DFT results

crystal; symmetry; system; theory; calculated lowest direct bandgap [eV]; measured
zinc diarsenide; P43212, #96; (001) facet, t_film = 9.7 Å; PBEsol+U; 1.449; bulk ZnAs2 (P21/c): band gap 0.92 eV
cobalt(III) chloride; C2/m, #12; two-dimensional (2D) nanosheet, 2 layers thick; r2SCAN+rVV10; 1.733; -
Sc2S2Se; Immm, #71; (100) facet, t_film = 11.1 Å; r2SCAN meta-GGA; 1.591; -
FrZnI3; Cmc21, #36; (010) facet, t_film = 22.1 Å; r2SCAN meta-GGA; 3.603; -